{"compound": "α-alumina", "space_group": "#167", "system": "Nb_Al, charge 0, spin 1, about C3 symmetry, nucleus: Al with 6 O at 1.84 to 2.00 Å, 3.49 Å from the atom with the most spin, mean of 3 alike", "method": "hybrid DFT (HSE06)", "remark": "the isotropic part lacks core polarization", "smallest-magnitude principal value of the ²⁷Al hyperfine tensor [MHz]": 6.95, "intermediate-magnitude principal component of A(²⁷Al) [MHz]": 7.03, "largest-magnitude principal component of A(²⁷Al) [MHz]": 9.25}
{"compound": "w-aluminum nitride", "system": "Tc_Al, charge +2, spin 1, about C3v symmetry, nucleus: Al with 4 N at 1.87 to 1.96 Å, 3.19 Å from the atom with the most spin, mean of 3 alike", "method": "hybrid DFT (HSE06)", "remark": "the isotropic part lacks core polarization", "smallest-magnitude principal value of the ²⁷Al hyperfine tensor [MHz]": 4.43, "intermediate-magnitude principal component of A(²⁷Al) [MHz]": 4.71, "largest-magnitude principal component of A(²⁷Al) [MHz]": 8.57}